Computed values

Crystal; Space group; Case; Theory; Result
Na5AuAs2; P63/mmc; -; r2SCAN+rVV10; "volumetric mass density 3.92 g/cm³; energy of cohesion 2.49 eV per atom"
Sc4Rh; P21/c; no spin; DFT-PBE; "volumetric mass density 4.21 g/cm³; energy of cohesion 4.85 eV per atom; N(EF) 1.39 per eV per atom"
LiNbCo2H6; Fm-3m; no spin; DFT-r2SCAN; "volumetric mass density 5.52 g/cm³; energy of cohesion 3.21 eV per atom; N(EF) 0.44 per eV per atom"
Na2CdGeSe4; Pc; -; r2SCAN+rVV10; "volumetric mass density 4.01 g/cm³; ΔE vs. competing phases 34 meV per atom; energy of cohesion 3.12 eV per atom"
RuSb; Pnma; -; DFT-r2SCAN; "volumetric mass density 10.00 g/cm³; ΔE vs. competing phases 65 meV per atom; energy of cohesion 4.57 eV per atom; N(EF) 0.94 per eV per atom"
magnesium ditelluride; P-421m; -; rev-vdW-DF2; "volumetric mass density 4.90 g/cm³; ΔE vs. competing phases 131 meV per atom"
RbZnScF6; Imma; no spin; DFT-r2SCAN; "volumetric mass density 3.45 g/cm³; energy of cohesion 4.72 eV per atom"
CeCo4B4-type LuRh4B4; -; -; DFT-r2SCAN; "volumetric mass density 10.14 g/cm³; ΔE vs. competing phases 21 meV per atom; energy of cohesion 6.27 eV per atom; N(EF) 0.44 per eV per atom"